- MgO, defect pair of Mg-site B and Mg-site Ti, charge +3, Cs symmetry, atom: the defect's B, with 3 O and 3 Mg as neighbours: DFT-r2SCAN on-site force constant along the stiffest axis (all other atoms fixed) 42.0 eV/Å², intermediate principal value of the onsite force-constant tensor Φii (all other atoms clamped) 40.9 eV/Å², smallest eigenvalue of the on-site force-constant matrix with all other atoms held fixed 17.7 eV/Å²
- polar orthorhombic HfO2 in Pca21, No. 29, O-site N, charge +1, at a 3-fold site of O, C1 symmetry, atom: the defect's N, with 1 O and 4 Hf as neighbours: DFT-r2SCAN on-site force constant along the stiffest axis (all other atoms fixed) 24.3 eV/Å², intermediate principal value of the onsite force-constant tensor Φii (all other atoms clamped) 15.5 eV/Å², smallest eigenvalue of the on-site force-constant matrix with all other atoms held fixed 9.65 eV/Å²
- AlN, defect pair of N-site C and a vacancy on the N sublattice, charge +3, Cs symmetry, atom: the defect's C, with 4 Al as neighbours: DFT-r2SCAN on-site force constant along the stiffest axis (all other atoms fixed) 27.4 eV/Å², intermediate principal value of the onsite force-constant tensor Φii (all other atoms clamped) 14.2 eV/Å², smallest eigenvalue of the on-site force-constant matrix with all other atoms held fixed 9.98 eV/Å²
- 4H-SiC, defect pair of a C antisite on the Si site and a C antisite on the Si site, 4H polytype, charge +1, C1 symmetry, atom: the defect's C with the shorter distance to its nearest C, with 3 C as neighbours: DFT-r2SCAN on-site force constant along the stiffest axis (all other atoms fixed) 30.6 eV/Å², intermediate principal value of the onsite force-constant tensor Φii (all other atoms clamped) 29.6 eV/Å², smallest eigenvalue of the on-site force-constant matrix with all other atoms held fixed 16.3 eV/Å²
- ZnO, defect pair of Zn-site Ag and O-site S, charge 0, nearly C3v symmetry, atom: the defect's S, with 3 Zn and 1 Ag as neighbours: DFT-r2SCAN on-site force constant along the stiffest axis (all other atoms fixed) 12.7 eV/Å², intermediate principal value of the onsite force-constant tensor Φii (all other atoms clamped) 11.8 eV/Å², smallest eigenvalue of the on-site force-constant matrix with all other atoms held fixed 11.7 eV/Å²
- HfSiO4 in I41/amd, F on O's site next to Ti on Hf's site, charge -1, Cs symmetry, atom: the defect's F, with 1 Si and 1 Hf as neighbours: DFT-r2SCAN on-site force constant along the stiffest axis (all other atoms fixed) 27.5 eV/Å², intermediate principal value of the onsite force-constant tensor Φii (all other atoms clamped) 5.74 eV/Å², smallest eigenvalue of the on-site force-constant matrix with all other atoms held fixed 3.05 eV/Å²
- zinc-blende GaAs in F-43m, O on As's site next to O on As's site, charge +2, C2v symmetry, atom: one of the defect's two O, with 3 Ga as neighbours: DFT-r2SCAN on-site force constant along the stiffest axis (all other atoms fixed) 9.85 eV/Å², intermediate principal value of the onsite force-constant tensor Φii (all other atoms clamped) 8.55 eV/Å², smallest eigenvalue of the on-site force-constant matrix with all other atoms held fixed 4.15 eV/Å²
- cubic Y2O3 in Ia-3, No. 206, defect pair of Y-site Si and H at an interstitial site, charge +2, C1 symmetry, atom: the defect's H, with 1 O and 3 Y as neighbours: DFT-r2SCAN on-site force constant along the stiffest axis (all other atoms fixed) 38.0 eV/Å², intermediate principal value of the onsite force-constant tensor Φii (all other atoms clamped) 3.17 eV/Å², smallest eigenvalue of the on-site force-constant matrix with all other atoms held fixed 2.91 eV/Å², harmonic zero-point energy difference (H minus D) 89 meV
- wurtzite BeO, Be-site B, charge -3, C1 symmetry, atom: the defect's B, with 1 O and 4 Be as neighbours: DFT-r2SCAN on-site force constant along the stiffest axis (all other atoms fixed) 48.8 eV/Å², intermediate principal value of the onsite force-constant tensor Φii (all other atoms clamped) 19.0 eV/Å², smallest eigenvalue of the on-site force-constant matrix with all other atoms held fixed 11.2 eV/Å²
- zinc-blende GaP in F-43m, N on P's site next to interstitial H, charge 0, C3v symmetry, atom: the defect's N, with 1 H and 3 Ga as neighbours: DFT-r2SCAN on-site force constant along the stiffest axis (all other atoms fixed) 35.4 eV/Å², intermediate principal value of the onsite force-constant tensor Φii (all other atoms clamped) 12.8 eV/Å², smallest eigenvalue of the on-site force-constant matrix with all other atoms held fixed 12.8 eV/Å²
- 2H-WSe2, defect pair of Se-site O and Se-site P, 2H polytype, at the measured lattice, charge 0, C1 symmetry, atom: the defect's O, with 3 W as neighbours: DFT-r2SCAN on-site force constant along the stiffest axis (all other atoms fixed) 15.3 eV/Å², intermediate principal value of the onsite force-constant tensor Φii (all other atoms clamped) 13.7 eV/Å², smallest eigenvalue of the on-site force-constant matrix with all other atoms held fixed 13.3 eV/Å²
- β-Ga2O3 in C2/m, No. 12, O-site P, charge +1, at a 3-fold site of O, Cs symmetry, atom: the defect's P, with 1 O and 3 Ga as neighbours: DFT-r2SCAN on-site force constant along the stiffest axis (all other atoms fixed) 26.9 eV/Å², intermediate principal value of the onsite force-constant tensor Φii (all other atoms clamped) 23.3 eV/Å², smallest eigenvalue of the on-site force-constant matrix with all other atoms held fixed 23.1 eV/Å²
- α-Al2O3 in R-3c, C on Al's site next to a vacancy of Al, charge +2, C1 but nearly C3 symmetry, atom: the defect's C, with 3 O as neighbours: DFT-r2SCAN (remark: the ground state's spin is unsure; a nearby empty level may soften the modes too much) on-site force constant along the stiffest axis (all other atoms fixed) 73.0 eV/Å², intermediate principal value of the onsite force-constant tensor Φii (all other atoms clamped) 72.1 eV/Å², smallest eigenvalue of the on-site force-constant matrix with all other atoms held fixed 22.5 eV/Å²
- GaN, defect pair of a N self-interstitial and a N self-interstitial, charge 0, C1 symmetry, atom: the other of the defect's two N, with 2 N and 1 Ga as neighbours: DFT-r2SCAN on-site force constant along the stiffest axis (all other atoms fixed) 70.1 eV/Å², intermediate principal value of the onsite force-constant tensor Φii (all other atoms clamped) 50.1 eV/Å², smallest eigenvalue of the on-site force-constant matrix with all other atoms held fixed 9.67 eV/Å²
- rutile (TiO2), defect pair of a vacancy on the Ti sublattice and H at an interstitial site, charge -3, Cs symmetry, atom: the defect's H, with 1 O as neighbours: DFT-r2SCAN (remark: the perfect host has unstable modes in r2SCAN) on-site force constant along the stiffest axis (all other atoms fixed) 45.4 eV/Å², intermediate principal value of the onsite force-constant tensor Φii (all other atoms clamped) 3.34 eV/Å², smallest eigenvalue of the on-site force-constant matrix with all other atoms held fixed 0.50 eV/Å², harmonic zero-point energy difference (H minus D) 84 meV
- tetragonal rutile SnO2, defect pair of O-site N and Sn-site Sb, charge 0, Cs symmetry, atom: the defect's N, with 1 Sb and 2 Sn as neighbours: DFT-r2SCAN on-site force constant along the stiffest axis (all other atoms fixed) 35.8 eV/Å², intermediate principal value of the onsite force-constant tensor Φii (all other atoms clamped) 24.9 eV/Å², smallest eigenvalue of the on-site force-constant matrix with all other atoms held fixed 4.03 eV/Å²
- ordered Hf0.5Zr0.5O2 in Pc, No. 7, defect pair of O-site C and Hf-site La, polar orthorhombic phase, Hf and Zr in alternate (001) planes, charge -1, at a 4-fold site of O, C1 symmetry, atom: the defect's C, with 1 O, 2 Zr, 1 Hf and 1 La as neighbours: DFT-r2SCAN on-site force constant along the stiffest axis (all other atoms fixed) 29.9 eV/Å², intermediate principal value of the onsite force-constant tensor Φii (all other atoms clamped) 15.9 eV/Å², smallest eigenvalue of the on-site force-constant matrix with all other atoms held fixed 11.4 eV/Å²
- ZnSe, defect pair of Se-site N and a vacancy on the Se sublattice, charge +1, Cs symmetry, atom: the defect's N, with 4 Zn as neighbours: DFT-r2SCAN (remark: the structure may be metastable in r2SCAN) on-site force constant along the stiffest axis (all other atoms fixed) 17.4 eV/Å², intermediate principal value of the onsite force-constant tensor Φii (all other atoms clamped) 14.6 eV/Å², smallest eigenvalue of the on-site force-constant matrix with all other atoms held fixed 12.0 eV/Å²
- bixbyite In2O3 in Ia-3, N on O's site next to Ti on In's site, charge +3, C1 symmetry, atom: the defect's N, with 1 O, 1 Ti and 1 In as neighbours: DFT-r2SCAN on-site force constant along the stiffest axis (all other atoms fixed) 32.6 eV/Å², intermediate principal value of the onsite force-constant tensor Φii (all other atoms clamped) 14.8 eV/Å², smallest eigenvalue of the on-site force-constant matrix with all other atoms held fixed 2.29 eV/Å²
- 2H-MoS2 in P63/mmc, No. 194, defect pair of S-site O and Mo-site Ti, 2H polytype, at the measured lattice, charge 0, Cs symmetry, atom: the defect's O, with 1 Ti and 2 Mo as neighbours: DFT-r2SCAN on-site force constant along the stiffest axis (all other atoms fixed) 16.3 eV/Å², intermediate principal value of the onsite force-constant tensor Φii (all other atoms clamped) 12.9 eV/Å², smallest eigenvalue of the on-site force-constant matrix with all other atoms held fixed 12.3 eV/Å²
- alpha-quartz GeO2 in P3121, No. 152, defect pair of Ge-site Hf and H at an interstitial site, charge +1, C1 symmetry, atom: the defect's H, with 1 O as neighbours: DFT-r2SCAN on-site force constant along the stiffest axis (all other atoms fixed) 28.3 eV/Å², intermediate principal value of the onsite force-constant tensor Φii (all other atoms clamped) 5.48 eV/Å², smallest eigenvalue of the on-site force-constant matrix with all other atoms held fixed 2.79 eV/Å², harmonic zero-point energy difference (H minus D) 86 meV
- c-BN, defect pair of B-site Si and a vacancy on the B sublattice, charge +1, Cs symmetry, atom: the defect's Si, with 4 N as neighbours: DFT-r2SCAN (remark: the ground state's spin is unsure) on-site force constant along the stiffest axis (all other atoms fixed) 51.9 eV/Å², intermediate principal value of the onsite force-constant tensor Φii (all other atoms clamped) 48.2 eV/Å², smallest eigenvalue of the on-site force-constant matrix with all other atoms held fixed 40.6 eV/Å²